{"compound": "Ga-substituted Pbca ZrO2 (antipolar orthorhombic), Ga/(all cations) = 12.5%, compensating O vacancy site fraction = 3.12%", "system": "εxx = εyy = -2% referred to the polar phase's (111) plane, this phase's own lowest-energy orientation, one SQS realization, Zr28Ga4O62", "method": "DFT-r2SCAN", "remark": "not checked against measurements; the monoclinic phase is strongly distorted", "ΔE relative to the m-phase film [meV per formula unit]": 27.3}